At the rVV10 level, triclinic C24H15BiF6O8S8 (P-1, #2) (remark: doubtful) shows an electron effective mass of 2.52 m_e.
At the r2SCAN meta-GGA level, monoclinic Zn2Cd3MgSe6 (Cm, #8) (-0.5% equibiaxial strain in (001)) shows an electron effective mass of 0.13 m_e.